compound, symmetry, system, theory, remark, cell volume per atom [A^3/atom]
Pd6AuCu2Sn3, Pmmm, -0.75% biaxial strain in the (010) plane, SevenNet-0 (machine-learned potential), -, 16.3
Au2CuAlTe4, P1, -, PBEsol, -, 28.2
K2IrCl2Br4, I4/mmm, -, r²SCAN, -, 28.9
MgMnTeO6, P312, external pressure of 6 GPa, PBEsol, not the ground state, 10.3
Nb2Pt5Al, Pmmm, -, r²SCAN, -, 15.7
CuGeBiSe, R3m, -, PBEsol, -, 25.2
HfSc2Cu, P4/mmm, -, PET-OMat-S (machine-learned potential), -, 20.2
Bi2Ge2O7, Fd-3m, -1.2% uniaxial strain parallel to [001], PET-OMAD-S+D3(BJ) (machine-learned potential), -, 11.7
Hf2ZrTiO8, Pm, +3% uniaxial strain parallel to [001], PBEsol, -, 19.7
Ga3AlN2P2, Pm, -, PBEsol, -, 15.2
La2Pd4Pt2Al, C2/m, -, PBEsol, -, 18.5
ScZr8, P6/mmm, -, r2SCAN+SOC, -, 23.1